Simulation summary

1. amorphous ZrO2 between TiN(001) electrodes, model's 11 Zr atoms bonded to six O in the amorphous ZrO2 in a stack: PBEsol on r2SCAN geometries (remark: atoms' shifts narrowly missed their lab check; one small model of the interface; the stack has a lower, rebuilt form; the shift's zero is unsure by a few tenths of an eV) average initial-state Zr 3d chemical shift referenced to the mean peak position in amorphous ZrO$_{2}$ between 3 and 5.5 Å from the metal 0.01 eV, minimum initial-state ΔE$_{B}$(Zr 3d) relative to the mean E$_{B}$ at 3–5.5 Å from the metal in amorphous ZrO$_{2}$ -0.37 eV, maximum initial-state Zr 3d binding energy minus the mean value in the amorphous ZrO$_{2}$ layer 3–5.5 Å from the metal 0.51 eV